Simulation summary

- NbCa4Li3Si4(210) (P-43m, #215): r²SCAN (remark: may be polar) surface energy γ 0.83 J m-2
- Ba2Ge3O8(01-12) (P-3, #147): r²SCAN surface energy γ 0.67 J m-2
- Ag3SnGe3SiP6 (Fmm2), (131) surface: r2SCAN+rVV10 (remark: may be polar) surface energy γ 1.04 J m-2
- Lu2Ca2NaAsSe2S2(101) (C2/m, #12): r2SCAN+rVV10 surface energy γ 0.68 J m-2
- CaSr3B8O16(010) (Pba2, #32): r²SCAN surface energy γ 0.38 J m-2
- TaDyN2(014) (Pnma, #62): r²SCAN surface energy γ 2.05 J m-2
- inverse trirutile WCr2O6(001): r2SCAN+U surface energy γ 1.66 J m-2
- Pd2AgAu2 (Cmmm), (001) surface: r²SCAN surface energy γ 1.37 J m-2
- SnZnY(10-14) (P63/mmc, #194): GGA-PBEsol surface energy γ 1.11 J m-2
- AlCu2Ca(10-17) (R-3m, #166): r²SCAN surface energy γ 1.10 J m-2
- Sb3O6B(012) (P21, #4): r2SCAN+rVV10 surface energy γ 0.24 J m-2
- Re2WHfN6(101) (Amm2, #38): r²SCAN surface energy γ 2.61 J m-2